HSE06 on r²SCAN geometries run on amorphous InGaZnO4 of low density (5.53 g/cm³), Zn atom (bonded to 4 O; 3.76 Å from the defect) at an O vacancy (charge 0; the missing O was bonded to 3 In and 1 Zn; nearest metals In at 1.7 Å, Zn at 2.0 Å, In at 2.5 Å, In at 2.9 Å and In at 2.9 Å) (remark: such values missed their lab check; a learned potential made the glass; the sign means little, as η is near 1) finished: ⁶⁷Zn quadrupole coupling constant (C_Q) = 24.3 MHz